HSE06 ΔSCF on r2SCAN+rVV10 geometries predicts that a surface Hf atom (bonded to 3 O and 4 F, and to N of the adsorbate; 2.7 Å below the adsorbate-free surface's top heavy atom) beside intact adsorbed aniline on amorphous HfO<sub>2</sub> with a surface fluorine density of 6.7 nm⁻² (surface coverage 0.84 nm⁻²) (remark: its lab check passed, but had no case like this; one small patch, and a learned potential made the glass; the surface is metastable, as it has a lower form; less sure for a transition metal in a compound) has a Hf 4f7/2 core-level shift with respect to the substrate line of 0.79 eV.